DFT results

## Lu$_2$RbCsSe$_4$ (010) surface [C2/m], 8.4 Å film
PBE results
average nearest-neighbor distance ⟨d$_{NN}$⟩: 2.918 Å
geometric slab thickness excluding atomic radii: 7.462 Å
minimum nearest-neighbour distance: 2.663 Å

## FeB-type TiSi (100) surface, 9.7 Å film
PBEsol results
average nearest-neighbor distance ⟨d$_{NN}$⟩: 2.445 Å
geometric slab thickness excluding atomic radii: 8.088 Å
minimum nearest-neighbour distance: 2.372 Å

## ferroelectric TaLiO$_3$ (11$\bar{2}$0) surface [R3c], 7.8 Å film
PBE results
average nearest-neighbor distance ⟨d$_{NN}$⟩: 1.913 Å
geometric slab thickness excluding atomic radii: 7.875 Å
minimum nearest-neighbour distance: 1.803 Å

## Ti$_3$ZrN$_4$ (010) surface [C2/m], 7.6 Å film
PBEsol results
average nearest-neighbor distance ⟨d$_{NN}$⟩: 2.022 Å
geometric slab thickness excluding atomic radii: 6.071 Å
minimum nearest-neighbour distance: 1.933 Å

## CuSi$_2$N$_3$ (110) surface [Cmc2$_1$], 9.5 Å film
r2SCAN results
average nearest-neighbor distance ⟨d$_{NN}$⟩: 1.731 Å
geometric slab thickness excluding atomic radii: 8.207 Å
minimum nearest-neighbour distance: 1.648 Å

## CuPt-ordered InGaP2 [R3m], (11-20) surface, 4.1 Å film
PBE results
average nearest-neighbor distance ⟨d$_{NN}$⟩: 2.369 Å
geometric slab thickness excluding atomic radii: 2.667 Å
minimum nearest-neighbour distance: 2.310 Å

## PtMnSb (110) surface [F$\bar{4}$3m], 6.6 Å film
PBE results
average nearest-neighbor distance ⟨d$_{NN}$⟩: 2.638 Å
geometric slab thickness excluding atomic radii: 4.772 Å
minimum nearest-neighbour distance: 2.553 Å

## GeSb$_2$Se$_4$ [R3m], ultrathin sheet, 1 layer
rev-vdW-DF2 results
average nearest-neighbor distance ⟨d$_{NN}$⟩: 2.775 Å
height difference Δz between the highest and lowest atoms: 10.50 Å
a-axis lattice constant: 3.985 Å

## Pb$_2$SSe (11$\bar{2}$0) surface [R$\bar{3}$m], 4.3 Å film
PBE results
average nearest-neighbor distance ⟨d$_{NN}$⟩: 2.758 Å
geometric slab thickness excluding atomic radii: 1.987 Å
minimum nearest-neighbour distance: 2.725 Å

## AlP (0001) surface [R$\bar{3}$m], 13.2 Å film
PBE results
average nearest-neighbor distance ⟨d$_{NN}$⟩: 2.358 Å
geometric slab thickness excluding atomic radii: 10.63 Å
minimum nearest-neighbour distance: 2.320 Å

## ZrHfCN (100) surface [Pmn2$_1$], 8.1 Å film
PBE results
average nearest-neighbor distance ⟨d$_{NN}$⟩: 2.170 Å
geometric slab thickness excluding atomic radii: 6.399 Å
minimum nearest-neighbour distance: 2.057 Å

## fcc Ag (001) surface, 10.4 Å film
PBE results
average nearest-neighbor distance ⟨d$_{NN}$⟩: 2.910 Å
geometric slab thickness excluding atomic radii: 8.216 Å
minimum nearest-neighbour distance: 2.904 Å

## ScIn2AlN4, (010) film, about 8 Å thick (on the ordered crystal's own axes), with As for the outermost N
PBEsol results
average nearest-neighbor distance ⟨d$_{NN}$⟩: 2.031 Å
height difference Δz between the highest and lowest atoms: 8.699 Å
first-neighbor distance from a substitutional site to the film's host atoms: 2.481 Å

## W$_3$Nb$_2$ (010) surface [Fmmm], 9.0 Å film
PBEsol results
average nearest-neighbor distance ⟨d$_{NN}$⟩: 2.710 Å
geometric slab thickness excluding atomic radii: 6.817 Å
minimum nearest-neighbour distance: 2.652 Å

## ThOSe (100) surface [P4/nmm], 6.0 Å film
r2SCAN results
average nearest-neighbor distance ⟨d$_{NN}$⟩: 2.519 Å
geometric slab thickness excluding atomic radii: 5.085 Å
minimum nearest-neighbour distance: 2.197 Å

## SC16 GaAs (110) surface [Pa$\bar{3}$], 4.9 Å film
LDA results
average nearest-neighbor distance ⟨d$_{NN}$⟩: 2.467 Å
geometric slab thickness excluding atomic radii: 4.614 Å
minimum nearest-neighbour distance: 2.416 Å

## WAs (110) surface [I4$_1$md], 7.1 Å film
LDA results
average nearest-neighbor distance ⟨d$_{NN}$⟩: 2.474 Å
geometric slab thickness excluding atomic radii: 6.136 Å
minimum nearest-neighbour distance: 2.407 Å

## AlGa$_3$As$_4$ (010) surface [Cm], 4.1 Å film
PBE results
average nearest-neighbor distance ⟨d$_{NN}$⟩: 2.434 Å
geometric slab thickness excluding atomic radii: 2.507 Å
minimum nearest-neighbour distance: 2.428 Å

## CuNi$_2$Co (110) surface [P4mm], 7.1 Å film
PBE results
average nearest-neighbor distance ⟨d$_{NN}$⟩: 2.434 Å
geometric slab thickness excluding atomic radii: 5.372 Å
minimum nearest-neighbour distance: 2.395 Å

## wurtzite InN (11$\bar{2}$0) surface, 7.2 Å film
PBE results
average nearest-neighbor distance ⟨d$_{NN}$⟩: 2.117 Å
geometric slab thickness excluding atomic radii: 5.442 Å
minimum nearest-neighbour distance: 2.079 Å

## Sn$_2$AuNi (11$\bar{2}$0) surface [P$\bar{3}$m1], 8.4 Å film
PBE results
average nearest-neighbor distance ⟨d$_{NN}$⟩: 2.616 Å
geometric slab thickness excluding atomic radii: 6.373 Å
minimum nearest-neighbour distance: 2.573 Å

## Ga2PAs [P-4m2], (100) surface, 17.7 Å film
PBEsol results
average nearest-neighbor distance ⟨d$_{NN}$⟩: 2.381 Å
geometric slab thickness excluding atomic radii: 16.32 Å
minimum nearest-neighbour distance: 2.325 Å

## PdSeS [P21/c], (001) surface, 8.7 Å film
PBEsol results
average nearest-neighbor distance ⟨d$_{NN}$⟩: 2.267 Å
geometric slab thickness excluding atomic radii: 7.738 Å
minimum nearest-neighbour distance: 2.044 Å

## LiBC$_5$ (010) surface [Amm2], 11.5 Å film
PBE results
average nearest-neighbor distance ⟨d$_{NN}$⟩: 1.528 Å
geometric slab thickness excluding atomic radii: 10.27 Å
minimum nearest-neighbour distance: 1.252 Å

## B2 CoHf (110) surface, 8.8 Å film
PBEsol results
remark: not the ground state
average nearest-neighbor distance ⟨d$_{NN}$⟩: 2.577 Å
geometric slab thickness excluding atomic radii: 6.657 Å
minimum nearest-neighbour distance: 2.500 Å

## Mo$_3$WTa (010) surface [Cm], 4.5 Å film
PBEsol results
average nearest-neighbor distance ⟨d$_{NN}$⟩: 2.557 Å
geometric slab thickness excluding atomic radii: 2.376 Å
minimum nearest-neighbour distance: 2.532 Å

## AgScGe (10$\bar{1}$0) surface [P$\bar{6}$2m], 3.9 Å film
PBEsol results
average nearest-neighbor distance ⟨d$_{NN}$⟩: 2.662 Å
geometric slab thickness excluding atomic radii: 2.948 Å
minimum nearest-neighbour distance: 2.576 Å

## CdSnTe3 [R3m], (11-20) surface, 4.4 Å film
PBE results
average nearest-neighbor distance ⟨d$_{NN}$⟩: 2.854 Å
geometric slab thickness excluding atomic radii: 2.680 Å
minimum nearest-neighbour distance: 2.784 Å

## W$_3$Ta$_2$Ti (100) surface [P2/m], 8.4 Å film
PBE results
average nearest-neighbor distance ⟨d$_{NN}$⟩: 2.648 Å
geometric slab thickness excluding atomic radii: 7.084 Å
minimum nearest-neighbour distance: 2.473 Å

## FeCl$_2$ [R$\bar{3}$m], ultrathin sheet, 3 layers
rev-vdW-DF2 results
average nearest-neighbor distance ⟨d$_{NN}$⟩: 2.449 Å
height difference Δz between the highest and lowest atoms: 14.62 Å
average spacing between neighboring layers: 5.900 Å

## Nb$_3$Te$_4$ (0001) surface [P6$_3$/m], 3.7 Å film
PBE results
average nearest-neighbor distance ⟨d$_{NN}$⟩: 2.735 Å
geometric slab thickness excluding atomic radii: 5.147 Å
minimum nearest-neighbour distance: 2.731 Å

## CuC$_2$N$_2$S$_2$ [P$\bar{1}$], ultrathin sheet, 2 layers
PBE+D3(BJ) results
remark: not the ground state
average nearest-neighbor distance ⟨d$_{NN}$⟩: 1.406 Å
height difference Δz between the highest and lowest atoms: 9.416 Å
average spacing between neighboring layers: 5.957 Å